Simulation summary

## Sn2Mg (R32, No. 155), lattice parameters set to MgIn2 values
DFT (r2SCAN) results
polarization-averaged intraband plasma energy: 7.943 eV
ωp (basal plane): 8.511 eV
direction-averaged ρλ: 9.263 10⁻¹⁶ Ω m²
basal-plane ρλ: 8.579 10⁻¹⁶ Ω m²

## Zn4Sb2IBr (I-4, No. 82)
DFT-PBEsol results
remark: doubtful
low-frequency dielectric constant: 15

## V2Te (I4/mmm, No. 139)
AM05 results
enthalpy of formation: 0.0 eV/atom

## Nb7Ta2 (C2/m, No. 12), -1% equibiaxial strain in (100)
PET-MAD-S 1.6 (machine-learned potential) results
V/N: 18 Å^3/atom

## Na2MgH4 (I4/mmm)
DFT (r2SCAN) results
remark: doubtful
directional harmonic mean hole mass ⟨1/mh*⟩⁻¹: 1.037 m₀

## ZnSb2 (I4_122, No. 98)
optB88-vdW results
density of states within about 0.2 eV of the Fermi energy: 0.139 states/eV per atom

## CaLaSi2 (Amm2)
hybrid DFT (HSE06) results
density of states within about 0.2 eV of the Fermi energy: 0.522 states/eV per atom
mean magnitude of the group velocity on the Fermi surface: 3.563 10⁵ m/s
polycrystalline shear modulus in the Voigt-Reuss-Hill approximation: 45.76 GPa
Young's modulus E in the Hill approximation: 111.3 GPa
VRH Poisson's ratio: 0.216
longitudinal acoustic velocity (polycrystalline average): 5.639 km/s

## SnSiGe2 (P3m1, No. 156), +3% equibiaxial strain in (0001)
DFT (r2SCAN) results
remark: doubtful: the k-mesh, or the interpolation on it, may be too coarse
density of states within about 0.2 eV of the Fermi energy: 0.046 states/eV per atom

## NaHS (I4/m, No. 87), +1.2% equibiaxial strain in (001)
DFT-PBEsol results
V/N: 17 Å^3/atom

## Zn6CdSe7 (R3m, No. 160)
PET-OMAD-S (machine-learned potential) results
single-crystal elastic constant C44: 22.05 GPa
VRH Poisson's ratio: 0.315
longitudinal acoustic velocity (polycrystalline average): 4.170 km/s
vt (polycrystal): 2.169 km/s
Debye temperature from elastic constants: 253.6 K

## Pb4Sn2SeTe5 (P3m1)
rSCAN results
remark: doubtful: it includes the strain energy of another functional's geometry
enthalpy of formation: -0.4 eV/atom

## Ag2NaCl3 (Immm, No. 71)
GAM results
enthalpy of formation: -1.0 eV/atom

## SnHf2Ba3O9 (P-3m1, No. 164)
DFT-PBEsol results
enthalpy of formation: -3.1 eV/atom

## Zn2Hg2CdSe5 (I-4m2, No. 119), (001) plane strained biaxially by +2%, remaining dimensions unchanged
hybrid DFT (HSE06) results
calculated direct band gap: 0.871 eV

## MnHg2CdS4 (Cm, No. 8)
hybrid DFT (HSE06) results
remark: not the ground state
total magnetic moment per atom: 0.6 Bohr magnetons per atom

## AgIn2S3I (Cm)
hybrid DFT (HSE06) results
enthalpy of formation: -0.6 eV/atom

## ZnMg2PbSeTe3 (Amm2, No. 38)
PET-MAD-S 1.6 (machine-learned potential) results
bulk elastic modulus: 42 GPa

## SnAlAgTe3S (P1, No. 1)
DFT-PBEsol results
conduction-band effective mass: 0.39 m₀

## MoWTiTa (F-43m, No. 216)
RPA@r2SCAN results
enthalpy of formation: 0.0 eV/atom

## CaMgPb (Pnma)
PET-OMAD-S (machine-learned potential) results
polycrystalline shear modulus in the Voigt-Reuss-Hill approximation: 25.97 GPa
Young's modulus E in the Hill approximation: 62.87 GPa
VRH Poisson's ratio: 0.211
longitudinal acoustic velocity (polycrystalline average): 3.582 km/s
vt (polycrystal): 2.168 km/s
Debye temperature from elastic constants: 237.2 K

## VNbC2 (P-6m2), on the lattice of TaNbC2
hybrid DFT (HSE06) results
density of states within about 0.2 eV of the Fermi energy: 0.511 states/eV per atom
mean magnitude of the group velocity on the Fermi surface: 4.968 10⁵ m/s

## Sc3N2 (P-3m1), +0.5% biaxial strain in the (0001) plane
rSCAN results
calculated bandgap: 0.0 eV

## SiSn (Cm), at 3 GPa
PET-OMat-S (machine-learned potential) results
V/N: 26 Å^3/atom

## Ga2CdO4 (P-42m, No. 111), +1.2% equibiaxial strain in (001)
DFT (r2SCAN) results
length of lattice vector a: 4.388 Å
c-axis length: 5.170 Å
ρ: 5.269 g/cm³
average nearest-neighbour interatomic distance: 1.906 Å
min. O–1NN distance: 1.858 Å
longest O bond length in the first coordination shell: 1.858 Å
expt.: unstrained Ga2CdO4 (spinel, Fd-3m): density = 6.62 g/cm³ (X-ray density)

## AgCuGeSeTe2 (P2_1, No. 4)
DFT (LDA) results
remark: doubtful: it includes the strain energy of another functional's geometry
enthalpy of formation: 0.0 eV/atom

## Na2ZrO3 (Cmmm)
DFT-PBEsol results
remark: without LO-TO splitting
highest Γ-point phonon frequency: 575 cm-1

## Al2CaSb2 (R-3m, No. 166)
vdW-DF3-opt2 results
remark: doubtful: it includes the strain energy of another functional's geometry
enthalpy of formation: -0.5 eV/atom

## Ag2CdVTe4 (I-42m), -1% uniaxial strain along [001]
HISS results
remark: doubtful: it relaxed to a cell whose proportions differ from the given one's by over 8%
total magnetic moment per atom: 0.1 Bohr magnetons per atom

## AlNaRbCsH6 (F-43m, No. 216), -0.5% equibiaxial strain in (001)
DFT (r2SCAN) results
low-frequency dielectric constant: 8

## Ti2Ta2CN (P3m1, No. 156)
DFT (r2SCAN) results
out-of-plane (c-axis) ρλ product: 11.40 10⁻¹⁶ Ω m²

## VNbN2 (Imm2, No. 44)
hybrid DFT (HSE06) results
calculated bandgap: 0.0 eV

## Al2Ga2In3As7 (R3m, No. 160)
hybrid DFT (HSE06) results
calculated direct band gap: 0.796 eV